First-principles data

When the reaction C-C + HBr → C-Br + H-C of one molecule with one C-C bond in amorphous hydrogenated carbon (a-C:H) containing 36 at.% hydrogen (C96H54 model) (at one 1.58 Å bond picked for a low transition state, with the attacked C bonded to 4 C, and the leaving C to 1 H and 2 C at angles of 110° and 125° to the bond) is calculated with PBE0-D3(BJ) on r²SCAN+rVV10 geometries (remark: the glass is a bond-switching model; the molecule is no longer intact at the start), the theoretical zone-centre energy gap of the cell before the neighbouring molecule reacts is 2.34 eV.
We ran PBE0-D3(BJ) on r²SCAN+rVV10 geometries on the reaction Sn-O + CH3OH → Sn-OCH3 + H-O of one molecule with one Sn-O bond in a-SnO2 (single reaction site picked for a low TS: breaking bond 1.92 Å, first shell of attacked Sn 6 O, first shell of leaving O 2 Sn, angle at leaving atom 140°) (remark: a learned potential made the glass) and found that its theoretical supercell bandgap at the Γ point prior to insertion of the molecule is 3.02 eV and its theoretical zone-centre energy gap of the cell before the neighbouring molecule reacts is 2.93 eV.